Simulation summary

According to DFT-PBEsol, WZr$_{2}$HfN$_{4}$ in P2/m has a formation energy per atom of -1.46 eV/atom. At the HSEsol level, MgScY$_{2}$ in P4mm shows a V/N of 27.9 Å^3/atom.